Calculated properties

Crystal & Symmetry & Case & Method & Calculated E_gap [eV] & experiment \\
\hline
HfAgScS4 & Imma & under uniaxial strain of -3% in the [010] direction & r2SCAN & 1.0 & - \\
rutile GeO2 & - & under uniaxial strain of +0.5% in the [100] direction & GW (G₀W₀@PBE) & 3.6 & unstrained GeO2 (rutile, P42/mnm): band gap = 4.68 eV \\